Ir2Rh in P-3m1, (0001) surface, 6.6 Å film
functional: HSEsol
remark: doubtful: it includes the strain energy of another functional's geometry
surface energy: 2.8 J/m²